P42/nmc ZrO2(100) on Pna21 BeSiN2(010)
functional: r²SCAN+rVV10 with HSE06 band edges
valence-band edge of ZrO$_2$ above that of BeSiN$_2$: -1.46 eV
conduction-band edge of ZrO$_2$ above that of BeSiN$_2$: -2.27 eV

NiSb$_2$(101)/TeO$_3$(12$\bar{3}$2) Schottky contact
functional: r²SCAN+rVV10 with HSE06 band edges
remark: this method failed a lab check: a barrier's change between two metals on one substrate
Schottky barrier to the conduction band: -0.16 eV
Schottky barrier to the valence band: 3.30 eV

Hf on InGaAs$_2$(001)
functional: r²SCAN with HSE06 band edges
remark: this method failed a lab check: a barrier's change between two contacts on one III–V crystal; this method failed a lab check: a barrier's change between two nitrides or other such compounds on Si or Ge
Schottky barrier to the conduction band: -0.16 eV
Schottky barrier to the valence band: 0.68 eV

YAg(110)/Sr$_2$B$_2$O$_5$(101) Schottky contact
functional: r²SCAN+rVV10 with HSE06 band edges
remark: this method failed a lab check: a barrier's change between two metals on one substrate
Schottky barrier to the conduction band: 0.74 eV
Schottky barrier to the valence band: 5.43 eV